## Ga₂InP₃ in I-4m2, -3.6% strain along [100], no Poisson relaxation
DFT (r2SCAN) results
remark: doubtful
conduction-band effective mass: 0.35 m_0

## InAl7N8 in Cm
DFT (PBEsol) results
cell parameter a: 21.10 Å
length of lattice vector b: 3.158 Å
length of lattice vector c: 5.487 Å
mass density: 3.910 g cm⁻³
average nearest-neighbor distance: 1.900 Å
conventional unit cell angle β: 105.0 °